{"compound": "tetragonal Hf2MoB2", "space_group": "P4/mbm", "method": "r2SCAN meta-GGA", "mean Bader charge on hafnium atoms [e]": 1.56, "mean Bader charge on molybdenum atoms [e]": -0.32, "mean Bader charge on boron atoms [e]": -1.40}
{"compound": "orthorhombic Rb2MnSe3", "space_group": "Cmcm", "method": "r²SCAN+rVV10", "average Bader volume of Rb [Å³]": 28.7, "average Bader volume of Mn [Å³]": 11.7, "average Bader volume of Se [Å³]": 37.6}
{"compound": "hexagonal Y2FeCo3", "space_group": "P63/mmc", "method": "r2SCAN meta-GGA", "L* value": 79, "redness (a*)": 3, "b*": 2, "chroma in the CIE L*a*b* colour space": 3}
{"compound": "NiPt2Te6", "space_group": "C2/m", "method": "HSE06 hybrid DFT", "theoretical electronic band gap Eg with SOC included [eV]": 0.00}